| Formula | Case | Theory | Remark | Thermochemical threshold Eth(0 K) [eV] |
|---|---|---|---|---|
| the gas-phase dissociative ionization e⁻ + AlMe(NMe2) → Al(NMe2)⁺ + CH3 + 2 e⁻ | - | B2GP-PLYP-D3(BJ)//ωB97X-D3(BJ) | not checked against measurements | 9.42 |
| the gas-phase dissociative electron attachment e⁻ + ZrCl2I → ZrClI⁻ + Cl | - | CCSD(T)//ωB97X-D3(BJ) | not checked against measurements; a ground state's spin is unsure | 3.59 |
| gas-phase reaction e + CHBr → CBr + H⁺ + 2e | - | B2GP-PLYP-D3(BJ)//ωB97X-D3(BJ) | this method's mean absolute error is over its lab check's limit; a ground state's spin is unsure | 16.90 |
| the gas-phase dissociative ionization e⁻ + SiH(OH)2 → Si(OH)2⁺ + H + 2 e⁻ | - | B2GP-PLYP-D3(BJ)//ωB97X-D3(BJ) | not checked against measurements | 10.70 |
| gas-phase reaction e + MoCl2Br2 → MoClBr2 + Cl⁺ + 2e | - | ωB97M-V//ωB97X-D3(BJ) | not checked against measurements | 16.32 |
| ionizing electron–Mo(CO)3(PH3) collision in the gas phase that yields the Mo(CO)2(PH3) cation, a neutral CO fragment and 2 free electrons | - | PBE0-D3(BJ)//ωB97X-D3(BJ) | not checked against measurements; a ground state's spin is unsure | 9.19 |
| Cl⁻ production by DEA to gas-phase SbO2Cl with SbO2 as the neutral fragment | - | B2GP-PLYP-D3(BJ)//ωB97X-D3(BJ) | not checked against measurements | -0.91 |
| electron-attachment-induced NH2 loss from gas-phase TiF3(NH2) giving TiF3⁻ | - | ωB97M-V//ωB97X-D3(BJ) | not checked against measurements | 2.35 |
| gas-phase reaction e + MoHCl2 → MoHCl + Cl⁺ + 2e | - | B2GP-PLYP-D3(BJ)//ωB97X-D3(BJ) | not checked against measurements | 16.86 |
| F⁻ production by DEA to gas-phase TeOF4 with TeOF3 as the neutral fragment | - | B2GP-PLYP-D3(BJ)//ωB97X-D3(BJ) | not checked against measurements | -0.19 |
| gas-phase ion-pair dissociation e⁻ + RhCl(PF3) → Rh(PF3)⁺ + Cl⁻ + e⁻ | - | CCSD(T)//ωB97X-D3(BJ) | not checked against measurements; a ground state's spin is unsure | 7.46 |
| the gas-phase dissociative ionization e⁻ + BH2I → BHI⁺ + H + 2 e⁻ | - | r2SCAN-D4//ωB97X-D3(BJ) | not checked against measurements | 11.67 |
| gas-phase dissociative electron attachment e⁻ + CuCp(C2H4) → Cu(C2H4) + Cp⁻ | - | r2SCAN-D4//ωB97X-D3(BJ) | not checked against measurements | 2.31 |
| the gas-phase dissociative electron attachment e⁻ + CF3C≡CH → CF3CC⁻ + H | parent molecule: 3,3,3-trifluoropropyne | CCSD(T)//ωB97X-D3(BJ) | not checked against measurements | 1.75 |
| gas-phase dissociative electron attachment e⁻ + Ru(cod)(CO)2 → Ru(cod)(CO)⁻ + CO | cod: 1,5-cyclooctadiene | ωB97M-V//ωB97X-D3(BJ) | not checked against measurements | 0.87 |
| gas-phase ionizing electron–RuS3 collision yielding S + RuS2⁺ + 2e with the ion in a rearranged structure | - | CCSD(T)//ωB97X-D3(BJ) | not checked against measurements; a large triples correction | 12.28 |
| electron-attachment-induced NSi2H6 loss from gas-phase ZrCl3(NSi2H6) giving ZrCl3⁻ | - | ωB97M-V//ωB97X-D3(BJ) | not checked against measurements; a ground state's spin is unsure | 3.17 |
| the gas-phase dissociative ionization e⁻ + ReO2(NMe2) → ReO(NMe2)⁺ + O + 2 e⁻ | - | ωB97M-V//ωB97X-D3(BJ) | not checked against measurements | 14.59 |
| dissociative attachment of a free electron to TeO2 (gas phase, products TeO⁻ and O) | - | B2GP-PLYP-D3(BJ)//ωB97X-D3(BJ) | not checked against measurements | 2.24 |
| gas-phase ion-pair formation e⁻ + Si(nPr)(OMe)2 → Si(nPr)(OMe)⁺ + OCH3⁻ + e⁻ | - | ωB97M-V//ωB97X-D3(BJ) | not checked against measurements | 9.37 |
| the gas-phase dissociative electron attachment e⁻ + CrO2Cl2 → CrOCl2⁻ + O | - | PBE0-D3(BJ)//ωB97X-D3(BJ) | not checked against measurements; the double hybrid and the other functionals disagree | 0.63 |
| gas-phase reaction e + IrOBr2 → IrBr2 + O⁺ + 2e | - | B2GP-PLYP-D3(BJ)//ωB97X-D3(BJ) | not checked against measurements | 18.33 |
| gas-phase ion-pair process e⁻ + WF(OH) → WF⁺ + OH⁻ + e⁻ | - | B2GP-PLYP-D3(BJ)//ωB97X-D3(BJ) | not checked against measurements; a ground state's spin is unsure | 11.78 |
| gas-phase dissociative electron attachment e⁻ + MoF5(NHtBu) → MoF4(NHtBu) + F⁻ | - | r2SCAN-D4//ωB97X-D3(BJ) | not checked against measurements | 0.37 |